First-principles data

rutile SnO2 (P42/mnm), Sb on Sn's site, in its lowest form at each charge by r²SCAN (remark: not checked against measurements) => algebraically smallest eigenvalue of Pij, the elastic dipole tensor, in the +1 charge state with EF at the valence-band edge (positive if the crystal expands) -6.0 eV, median eigenvalue of Pij for q = +1 and EF = Ev (positive = lattice expansion) -3.7 eV, largest principal value of the elastic dipole tensor in charge state +1 with the Fermi level at the VBM (positive for lattice expansion) -1.2 eV
slab model of the monoclinic HfO2 (-111) surface (P21/c, free-standing, 5 cation layers), 44 Å² surface cell, 1 HF added to each of the top and bottom faces by LDA on r²SCAN+rVV10 geometries (remark: not checked against measurements; sensitive to the arrangement of H) => magnitude of the vacuum-level step across the film 0.00 eV
amorphous Ga-Zn oxide (Ga:Zn = 1:2), O atom (bonded to 1 Ga and 2 Zn; to 1 Ga and 3 Zn without the defect; 3.01 Å from the defect) at an O vacancy (charge +2; the missing O was bonded to 1 Ga and 3 Zn; nearest metals Zn at 2.5 Å, Zn at 2.7 Å, Zn at 2.8 Å, Zn at 2.9 Å and Ga at 3.0 Å) by LAK on r²SCAN geometries (remark: such values missed their lab check; a learned potential made the glass; includes a lasting rearrangement of the glass) => ¹⁷O quadrupolar coupling constant C_Q 4.11 MHz
amorphous In-Ga-Zn oxide (In:Ga:Zn = 5:1:3), O atom (bonded to 3 In and 1 Zn; 3.09 Å from the defect) at interstitial H (charge -1; as H on metal; nearest metals Zn at 1.7 Å, Zn at 1.9 Å, In at 2.3 Å, Ga at 2.4 Å and Zn at 3.1 Å) by r²SCAN (remark: such values missed their lab check; a learned potential made the glass; usually not the lowest form at this charge) => ¹⁷O quadrupolar coupling constant C_Q 1.71 MHz, EFG tensor asymmetry 0.64
reaction Al(N(CH3)2)3* → Al(N(CH3)2)2* + N(CH3)2* on Al/Cu-terminated η2-CuAl(001) (axes b < c < a) by rev-vdW-DF2 (remark: this method missed its lab check) => forward activation barrier from the adsorbed reactant 0.92 eV, apparent activation barrier, referenced to the gas-phase reactant -2.10 eV
the reaction H2O2* → 2 OH* on Rh(111) precovered with 9.9 CO per nm², 1.01 nm² cell by RPBE//rev-vdW-DF2 (remark: the reactant is unbound in this method, so this means little) => forward activation barrier from the adsorbed reactant 0.31 eV
initially clean InP(110) after adsorption of 4.1 N atoms per nm², removal of one surface atom as In(g), lateral cell area of 1.47 nm² by HSE06//r²SCAN+rVV10 (remark: not checked against measurements; a rebuilt layer, which a real surface needn't reach; an upper bound) => lowest removal energy found among the sites, with any ligands supplied by the surface 3.42 eV
Ti substituting for Si at the coincidence interface of C54 TiSi2(001) with N-terminated TiN(111), one antisite atom per 1.38 nm², matched at 7:19 surface cells, rotated by 4.2°, TiN strained by -3.1% and -3.6%, with a the shortest axis and c the longest by RPBE (remark: the same calculation in r2SCAN missed its lab check; an idealized interface, with no sites tried inside the TiN; the fracture surfaces are metastable; the host has moments that may be an artifact; the conductor would break within itself first) => work-of-separation change per antisite atom, Rice–Wang, TiSi2 fracture surface (embrittling if negative) 1.65 eV